With r2SCAN+rVV10, we obtain for tetragonal MoO2(001) on top of cubic GeTe(100), fit 2 (remark: this method failed a lab check: work of separation) an ideal work of separation of 0.858 J/m2.
Calculations on Ni(001) on LiGaO2(010) with r2SCAN+rVV10 (remark: this method failed a lab check: a work of adhesion's change between two substrates) yield an ideal work of separation of 1.83 J/m2, an adhesion energy W_ad (capped at twice the metal's surface energy) of 1.83 J/m2 and a wetting angle θ of 112 °.
With r2SCAN+rVV10, we obtain for BaPbO3(121) on top of BaF2(110) an ideal work of separation of 0.636 J/m2, a minimum distance across the interface d_min of 2.59 Å and an interface dipole Δ of 1.75 eV.
Calculations on CuGaS2(101) on top of SrTiO3(110) with r2SCAN+rVV10 yield an ideal work of separation of 0.594 J/m2, a minimum distance across the interface d_min of 1.84 Å and an interface dipole Δ of 0.866 eV.
With r2SCAN+rVV10, we obtain for AgMg(110) on YF3(010) (β-YF3 structure) (remark: this method failed a lab check: a work of adhesion's change between two substrates) an ideal work of separation of 0.410 J/m2, an adhesion energy W_ad (capped at twice the metal's surface energy) of 0.407 J/m2 and a wetting angle θ of 129 °.
Calculations on Ag2SiS3(001) on top of SiC2N4(100) with r2SCAN+rVV10 yield an ideal work of separation of 0.314 J/m2, a minimum distance across the interface d_min of 2.59 Å and an interface dipole Δ of -0.219 eV.
Calculations on Pbam Bi2Al4O9(100) on I-42d CuAlS2(101), fit 2 with r2SCAN+rVV10 yield an ideal work of separation of 0.641 J/m2, a minimum distance across the interface d_min of 1.80 Å and an interface dipole Δ of -2.25 eV.
With r2SCAN+rVV10, we obtain for hexagonal La(0001) on top of CuAl2(211) an ideal work of separation of 2.49 J/m2, a minimum distance across the interface d_min of 2.87 Å and a contact potential V_c of -0.874 eV.
With r2SCAN+rVV10, we obtain for Pmmn RuB2(001) on P42/mnm MgH2(100) (remark: this method failed a lab check: work of separation) an ideal work of separation of 2.44 J/m2.
With r2SCAN+rVV10, we obtain for TaS3(10-2) on top of TmIn3(100) an ideal work of separation of 0.963 J/m2, a minimum distance across the interface d_min of 2.63 Å and a contact potential V_c of 1.69 eV.
With r2SCAN+rVV10, we obtain for BaO(100) on top of CaF2(111) an ideal work of separation of 0.334 J/m2, a minimum distance across the interface d_min of 2.31 Å and an interface dipole Δ of -0.856 eV.
With r2SCAN+rVV10, we obtain for HfRu(110) on top of body-centered cubic W(110) an ideal work of separation of 6.03 J/m2, a minimum distance across the interface d_min of 2.76 Å and a contact potential V_c of -0.435 eV.